Within r²SCAN, the (21-34) surface plane of InY3O6 [R-3, No. 148] is found to have an ionization energy of 4.77 eV.
Within r²SCAN, the (0 1 0) surface plane of Nb2Sn2O7 [Pc, No. 7] is found to have an ionization energy of 5.96 eV.
Within r²SCAN, the (1 1 0) surface plane of GaInN2 [Pmc21, No. 26] is found to have an ionization energy of 5.38 eV.
The (1 1 0) surface plane of ZnCdMgF6 [P42nm, No. 102] was studied in r²SCAN, where its ionization energy equals 8.35 eV.
The (100) surface of Y2S3 [Fddd] was studied in r²SCAN+rVV10, where its ionization energy equals 5.56 eV.
Within r²SCAN, the (0 0 1) surface plane of trihafnium tetranitride [Cmcm, No. 63] is found to have an ionization energy of 5.57 eV.
Within r²SCAN+rVV10, the (10-14) surface plane of sodium yttrium sulfide [R-3m, No. 166] is found to have an ionization energy of 5.42 eV.
Within r²SCAN+U+rVV10, the (211) surface of TlCu2O4 [I41/a] is found to have an ionization energy of 6.17 eV.
Within r²SCAN, the (0 0 1) surface plane of Zr3Ge2O10 [I41/a, No. 88] is found to have an ionization energy of 7.82 eV.
The (11-20) surface plane of Zn3Se2S [P3m1, No. 156] was studied in r²SCAN+rVV10, where its ionization energy equals 6.05 eV.
The (0 1 0) surface plane of Lu8Ca3SrO16 [Pmn21, No. 31] was studied in r²SCAN, where its ionization energy equals 5.48 eV.
Within r²SCAN+rVV10, the (0001) surface plane of SnThAsN [P-3m1, No. 164] is found to have an ionization energy of 5.24 eV.